Computed values

## reaction Ru(Me-amd)2* → Ru(CH3NC(CH3)NCH2)(Me-amd)* + H* on Ru/Si-terminated CsCl-type RuSi(110), Me-amd: N,N'-dimethylacetamidinate
harmonic transition-state theory on rev-vdW-DF2 results
remark: this method missed its lab check on barriers; the barrier may be far too high, as the path may not begin at the reactant's lowest pose
log10 of the forward rate constant in s⁻¹ (200 °C): 0.9
log10 of the forward rate constant in s⁻¹ (300 °C): 3.1
log10 of the forward rate constant in s⁻¹ (400 °C): 4.7
log10 of the backward rate constant in s⁻¹ (300 °C, per site at unit coverages): 6.6